Simulation summary

ordered In0.75Ga0.25Se (P3m1), substitutional Hg impurity at the Ga site (Hg(Ga)), substitution level 1/4 / r2SCAN+D3(BJ) (remark: doubtful: the moment doesn't fit the electron count, so bands are partly filled on this k-mesh) / calculated maximum gap around the Fermi energy 0.493 eV / calculated gap between the highest occupied and lowest unoccupied levels 0.000 eV
ordered GeS1.5Se0.5 (Cm), substitutional I impurity at the Se site (I(Se)), I doping level: 16.7% / GW (G₀W₀@r2SCAN) / calculated maximum gap around the Fermi energy 1.756 eV
RbNiC2N2Cl (I4/mmm) / PBEsol / calculated maximum gap around the Fermi energy 0.598 eV / calculated gap between the highest occupied and lowest unoccupied levels 0.598 eV
γ-Y2Si2O7, substitutional Ga impurity at the Si site (Ga(Si)), substitution level 1/8 / r2SCAN / calculated maximum gap around the Fermi energy 5.040 eV / calculated gap between the highest occupied and lowest unoccupied levels 0.357 eV
tantalum oxide Ta2O5 (Cmmm), substitutional Pd impurity at the Ta site (Pd(Ta)), Pd doping level: 25% / LDA (remark: doubtful: the moment doesn't fit the electron count, so bands are partly filled on this k-mesh) / calculated maximum gap around the Fermi energy 0.586 eV / calculated gap between the highest occupied and lowest unoccupied levels 0.000 eV; vs experimental value: Ta2O5 (phase not stated): band gap 4.0 eV (n-type)
MgHgS2 (Cm), Au substituting for Mg (site 2 of 2), 1 in 8 / HSE06 / calculated maximum gap around the Fermi energy 0.885 eV / calculated gap between the highest occupied and lowest unoccupied levels 0.885 eV / total magnetic moment per cell 1 μB / maximum site-projected spin moment 0.286 μB
cesium rubidium telluride CsRbTe (P4/nmm), neutral Rb vacancy (V(Rb)), calculated in a cell of 24 atoms / RS-DDH (remark: doubtful: the k-mesh, or the interpolation on it, may be too coarse) / calculated maximum gap around the Fermi energy 2.534 eV / calculated gap between the highest occupied and lowest unoccupied levels 0.891 eV
K2NiF4-type Ca2SiO4, substitutional W impurity at the Ca site (W(Ca)), substitution level 1/10 / PBEsol / calculated maximum gap around the Fermi energy 2.528 eV / calculated gap between the highest occupied and lowest unoccupied levels 0.000 eV
cesium rubidium tin oxide CsRbSn2O3 (R-3m), neutral Rb vacancy (V(Rb)), calculated in a cell of 28 atoms / PBEsol / calculated maximum gap around the Fermi energy 1.218 eV / calculated gap between the highest occupied and lowest unoccupied levels 0.000 eV
sodium oxide NaO (P63/mmc), substitutional N impurity at the O site (N(O)), substitution level 1/16 / r2SCAN+D3(BJ) / calculated maximum gap around the Fermi energy 1.077 eV / calculated gap between the highest occupied and lowest unoccupied levels 0.000 eV
magnesium carbide Mg2C3 (C2/m), substitutional Zn impurity at the Mg site (Zn(Mg)), substitution level 1/24 / LDA / calculated maximum gap around the Fermi energy 1.508 eV / calculated gap between the highest occupied and lowest unoccupied levels 1.508 eV
chalcopyrite ZnSiP2 (I-42d) / HSE06 / calculated maximum gap around the Fermi energy 1.985 eV / calculated gap between the highest occupied and lowest unoccupied levels 1.985 eV; vs experimental value: band gap 2.13 eV (77 K, pseudodirect, possibly indirect or defect-related; E perpendicular to c, absorption)